tetragonal SrHfO3 (space group I4/mcm) was studied in HSE06 hybrid DFT, where its calculated maximum gap around the Fermi energy equals 5.698 eV and its calculated HOMO-LUMO energy gap ΔE_HL equals 5.698 eV. When SrHfO3 (cubic perovskite, Pm-3m) is measured, the band gap is 6.1 eV.
Within DD-RSH-CAM, Ni substituting for Mg in Mg2GeO4 (space group I41/amd) (1 in 8) is found to have a calculated maximum gap around the Fermi energy of 6.716 eV, a calculated HOMO-LUMO energy gap ΔE_HL of 6.716 eV, a total spin magnetic moment of the cell of 2 μB and a largest atomic spin magnetic moment of 1.822 μB. In the lab, Mg2GeO4 (spinel, Fd-3m) shows an optical gap of 5.1 eV (film, spectroscopic ellipsometry).
Within N12-SX, LaScBi2O6 (space group R3) is found to have a calculated maximum gap around the Fermi energy of 4.329 eV and a calculated HOMO-LUMO energy gap ΔE_HL of 4.329 eV.
ordered GeSe0.25Te0.75 (space group Cm) was studied in MGGAC, where its calculated maximum gap around the Fermi energy equals 0.549 eV and its calculated HOMO-LUMO energy gap ΔE_HL equals 0.549 eV.